Simulation summary

[B3LYP-D4/C-PCM] first transition state in the aqueous cleavage of the Zr-N bond of Zr(OH)3-NHZr(OH)3 (a cluster model of the oxidised surface of a nitride of Zr) by H2O2 (keeping its O-O bond), 3 further explicit waters, etchant at 1 mol/L, a path on which the metal first binds the new group; at this point: Zr-O forms: r(Zr–N_leaving) = 2.196 Å, magnitude of the imaginary vibrational frequency = 78 cm^-1, forming Zr–O bond distance = 3.192 Å, ∠(forming bond, bond to LG) = 74 °